DFT (PBEsol) predicts that HgZn4S3Se2 (space group Imm2) has an E_f of -0.63 eV/atom.

MVS predicts that Vac_Mg (q = 0) in magnesium metavanadate (space group C2/m) (cell size N_atoms = 54) has a net spin magnetic moment per cell of 1.997 μB and a maximum atom-resolved spin moment of 0.321 μB.

r2SCAN meta-GGA gives Ge_Ga in Mn2RhGa (space group F-43m) (site fraction 1/8) (remark: not the ground state) a N(E) within ~0.4 eV of EF of 0.309 states/eV per atom, a spin polarisation near the Fermi level of 30.67 %, a net spin magnetic moment per cell of 65.02 μB and a maximum atom-resolved spin moment of 4.011 μB.

r2SCAN meta-GGA predicts that a neutral Ca-on-Ru antisite in CaRu2O6 (space group P-31m) (27-atom cell) has a mean radial shift ⟨Δr⟩ of the defect's first neighbours (negative if inward) of 0.308 Å and a largest host-atom relaxation distance of 0.321 Å.

SevenNet-0 (machine-learned potential) predicts that Ta5VMo4 (space group P4/mmm) has an average volume per atom of 16.7 Å^3/atom.

MGGAC gives a (001)-oriented BaTeSe2 surface (space group C2/c) (10.8 Å thick film) a VBM depth below vacuum of 5.40 eV.

DFT (PBEsol) gives In3Ga2P5 (space group C2) (remark: doubtful) a static relative permittivity of 13.9.

r2SCAN meta-GGA gives Al_Ga (q = 0) (site 1 of 2) in Ga2Al5As7 (space group R3m) (42-site supercell, all Δμ = 0 relative to the elemental phases) a formation energy E_f of -0.34 eV.

r2SCAN meta-GGA predicts that Ni_Nb in Mg3Nb6O11 (space group P-3m1) (site fraction 1/12) (remark: doubtful: the result may have an error that comes from the set-up or the analysis) has an average distance from the dopant site to its 5 nearest neighbors of 2.330 Å.

DFT (PBEsol) predicts that V_Sn (q = 0) (site 2 of 5) in Sn5Ge9Si2 (space group Cm) (cell size N_atoms = 48) has a N(E) within ~0.4 eV of EF of 0.175 states/eV per atom.

DFT-LDA predicts that Ta4SbS7 (space group P-6m2) (middle pair) has a N(E) within ~0.4 eV of EF of 0.613 states/eV per atom.

r2SCAN meta-GGA gives Fe4Si3Ge5 (space group C2) an average distance d_avg from Ge to the 3 nearest atoms of 2.298 Å and an average distance d_avg from Si to the 3 nearest atoms of 2.252 Å.

DFT (PBEsol) predicts that Au_Al in hcp aluminum (space group P6_3/mmc) (site fraction 1/36) (remark: doubtful) has a N(E) within ~0.4 eV of EF of 0.382 states/eV per atom.

DFT-LDA gives La2Fe3 (space group P-3m1) a N(E) within ~0.2 eV of EF of 1.213 states/eV per atom, a spin polarisation near the Fermi level of 5.40 % and a maximum atom-resolved spin moment of 1.494 μB.

DFT (PBEsol) predicts that a (11-20)-oriented Au2GeSb surface (space group R-3m) (5.9 Å thick film) has a N(E) within ~0.2 eV of EF of 0.544 states/eV per atom.

r2SCAN meta-GGA predicts that TiNiGeSi (space group Pmn21) has an average volume per atom of 13.6 Å^3/atom.

DFT (PBEsol) gives a (001)-oriented KNaRu2O6 surface (space group C2/c) (13.7 Å thick film) (remark: not the ground state) a mean NN distance of 1.923 Å, a film thickness measured between the outermost atomic centers of 12.48 Å and a shortest interatomic distance of 1.723 Å.

r2SCAN meta-GGA predicts that Ba4Mg4Ag4AlGa3 (space group R3m) has an E_f of -0.27 eV/atom.

DFT-LDA gives a neutral N vacancy (site 2 of 3) in Ti6N5 (space group C2/m) (33-atom cell) a N(E) within ~0.4 eV of EF of 0.461 states/eV per atom.

SevenNet-l3i5 (machine-learned potential) predicts that Sc6Se5S (space group C2/m) has an E_f of -1.67 eV/atom.

DFT (PBEsol) gives SnSi6C (space group Cm) an average volume per atom of 18.3 Å^3/atom.

r2SCAN meta-GGA predicts that Sn3Ge2Si3 (space group P3m1) has an a of 4.147 Å and a unit-cell edge length c of 13.95 Å.

PBEsol+SOC gives Sn_Co in TaCo2 (space group Fd-3m) (site fraction 1/16) a N(E) within ~0.4 eV of EF of 1.345 states/eV per atom, a net spin magnetic moment per cell of 0.024 μB and a maximum atom-resolved spin moment of 0.009 μB.

r²SCAN+SOC gives V_Ga (q = 0) (4-fold site) in CaAg2Ga2 (space group P4/nmm) (30-site supercell, all Δμ = 0 relative to the elemental phases) (remark: doubtful: it includes the strain energy of another functional's geometry) a formation energy E_f of 0.92 eV.

MGGAC predicts that the (100) surface of RbO4Br (space group Pnma) (14.1 Å film) has an EA of 2.60 eV.

r2SCAN meta-GGA gives a (110) film of ErZn (ca. 7 Å thick, outermost erbium exchanged for yttrium) a N(E) within ~0.2 eV of EF of 0.911 states/eV per atom, a spin polarisation near the Fermi level of -8.92 % and a maximum atom-resolved spin moment of 2.841 μB.

DFT-LDA gives V_F (q = 0) in RbCl2F (space group P4/mmm) (32-site supercell, all Δμ = 0 relative to the elemental phases) (remark: doubtful: it includes the strain energy of another functional's geometry) a formation energy E_f of 3.12 eV.

r2SCAN meta-GGA gives the (010) surface of Zr2AlSi2 (space group C2/c) (7.8 Å film) a mean NN distance of 2.565 Å, a film thickness measured between the outermost atomic centers of 6.598 Å and a shortest interatomic distance of 2.392 Å.

DFT (PBEsol) predicts that the (101) surface of AuAlS2 (space group P42/m) (8.3 Å film) has a VBM depth below vacuum of 6.24 eV.

HSE06 hybrid DFT predicts that a neutral Ag vacancy (next to 11 Ag and 1 P) in Ag8P (space group I4/mmm) (27-atom cell) has a N(E) within ~0.4 eV of EF of 0.244 states/eV per atom.

DFT (PBEsol) gives Bi substituting for Sb in Zr5Sb3As (space group P63/mcm) (1 in 12) a N(E) within ~0.4 eV of EF of 0.553 states/eV per atom.

HSE06 hybrid DFT predicts that a neutral Cl-on-Br antisite (site 2 of 2) in Cs2IrClBr5 (space group I4mm) (36-atom cell) (remark: doubtful: the cells may be in different spin or electronic states, so their differences needn't come from the stated change) has a N(E) within ~0.4 eV of EF of 0.025 states/eV per atom.